Within GGA-PBEsol, T′-La2CuO4 (I4/mmm) (+0.5% uniaxial strain along [100]) is found to have a strain energy per atom of 0.142 meV/atom and a longitudinal stress in uniaxial tension (+) or compression (−) of 0.759 GPa.
Ti8Si7Ge (P2/m, monoclinic) (uniaxial [100] strain of +2.4%) was studied in GGA-PBE, where its N(E) within ~0.4 eV of EF equals 0.599 states/eV per atom and its longitudinal stress in uniaxial tension (+) or compression (−) equals 0.805 GPa.